Computed values

## La4Pt3Zn (space group Pmm2)
r2SCAN results
bulk modulus B: 74 GPa

## Ba₇Al₁₃ (space group #164), (0001) surface
r2SCAN results
vacuum work function: 2.21 eV